Simulation summary

Within HSE06 ΔSCF on r²SCAN+rVV10 geometries, a C atom (in C2H4; bonded to 2 H and C, and to O of the surface) of reacted C2H4 (inserted into a surface Si-O bond) on amorphous SiO2 with 4.1 OH per nm² (coverage 0.69 per nm²) (remark: its lab check passed, but had no case like this; one small patch, and a learned potential made the glass; the surface is metastable, as it has a lower form; other products may be lower) is found to have a C 1s binding energy (referenced to the vacuum level of the adsorbate-free surface, calibrated to one measured line) of 292.54 eV.